Simulation summary

PBEsol ΔSCF on r²SCAN+rVV10 geometries run on bare W(110), As atom (bonded to 3 H, and to W of the surface) of intact adsorbed AsH3, coverage 0.88 per nm² (remark: its lab check passed, but had no case like this; its calibration, in a metal, may not carry over; at best metastable, as a reacted form is lower) finished: As 3d5/2 core-level binding energy relative to EF (calibrated against one experimental peak) = 42.36 eV
PBEsol ΔSCF on r²SCAN+rVV10 geometries run on In0.5Ga0.5As(110) (clean surface), surface As atom (bonded to Ga and In, and to N of the adsorbate; 1.2 Å above the adsorbate-free surface's top heavy atom) beside reacted NF3 (split into F2N (on As) and F (on Ga and In)), adsorbed at an areal density of 0.69/nm² (remark: its lab check passed, but had no case like this; the alloy is an ordered stand-in; its calibration, in a metal, may not carry over; other products may be lower) finished: EB(As 3d5/2) (adsorbate-free surface E_vac = 0, calibrated to one experimental line) = 46.06 eV
PBEsol ΔSCF on r²SCAN+rVV10 geometries run on GaAs(110) (clean surface), surface As atom (bonded to 3 Ga, and to C of the adsorbate; 0.5 Å below the adsorbate-free surface's top heavy atom) beside intact adsorbed hexafluorobutadiene, adsorbed at an areal density of 0.74/nm² (remark: its lab check passed, but had no case like this; its calibration, in a metal, may not carry over) finished: EB(As 3d5/2) (adsorbate-free surface E_vac = 0, calibrated to one experimental line) = 46.43 eV